DFT results

Formula & Functional & Remark & Base-10 logarithm of the per-site reverse rate constant in s⁻¹ at 300 °C and unit coverages \\
\hline
formation of Ni* and cyclo[C(CHCH$_{3}$)CHCHCHCH]* from Ni(cyclo[C(CHCH$_{3}$)CHCHCHCH])* on the Ni$_{2}$Al$_{3}$(10-11) surface terminated by Al atoms & harmonic transition-state theory on optB88-vdW//rev-vdW-DF2 & the same calculation in rev-vdW-DF2 missed its lab check on barriers; the surface itself rearranges; a lower minimum than the products' lies just after the saddle & 5.7 \\